First-principles data

[r2SCAN+rVV10//rev-vdW-DF2] dissociation of adsorbed CH3CH2I into adsorbed CH2CH2I and H on CO-precovered Ru(0001) (9.8 CO per nm²), surface cell area 1.02 nm² (remark: not checked against measurements; an adsorbed state may be short-lived): reaction energy (each species adsorbed separately) = 0.70 eV
[rev-vdW-DF2] IrH(PF3)4* → IrH(PF3)3* + PF3* on CO-precovered Ir(111) (5.6 CO/nm²), surface cell area 1.61 nm² (remark: this method puts whole depositions too far uphill; an adsorbed state may be short-lived): reaction energy (each species adsorbed separately) = -2.73 eV